DFT results

Crystal  Symmetry  Method  Formation energy from the elements [eV per atom]
Tl3Fe2Br8  P1  r2SCAN+U+rVV10  -0.80
TlInS2  C2/c  r2SCAN+rVV10  -0.68
Ti2NbGa3  Cmmm  r²SCAN  -0.47
C9H14N4O4  P21  r2SCAN+rVV10  -0.32
Tl2AgPbBr5  Cmc2_1  r2SCAN+rVV10  -0.87
Nd2RhSi3  P6/mmm  r²SCAN  -0.98
NbCo2Ni  P4/mmm  r²SCAN  -0.10
ordered TiI1.5Br0.5  Pmn2_1  r2SCAN+U+rVV10  -1.12
Na4Sc3UTe8  R-3m  r2SCAN+rVV10  -1.33
CaHgGa2Br8  R-3  r2SCAN+rVV10  -1.15
LiNbSiO5  C2/c  r²SCAN  -2.87
ErPdAl  Pnma  r²SCAN  -0.95
YScSn  I4/mmm  r²SCAN  -0.76
TlBaUSe4  I4mm  r2SCAN+rVV10  -1.41
MgTiCu4Ga2  P4/mmm  r²SCAN  -0.20
Cd3PAt3  Pm  r2SCAN+rVV10  -0.38